Computed values

La2Pd2Cu3 (C2/m) was studied in r2SCAN meta-GGA, where its states at the Fermi level per eV per atom of its element (La 5d) equals 0.72, its states at the Fermi level per eV per atom of its element (La 4f) equals 0.069, its states at the Fermi level per eV per atom of its element (Pd 4d) equals 0.12 and its states at the Fermi level per eV per atom of its element (Cu 3d) equals 0.081.

BaBiPt (No. 187) was studied in r2SCAN+rVV10, where its interband ε2 (3 eV) equals 6.1 and its interband ε2 (5 eV) equals 5.7.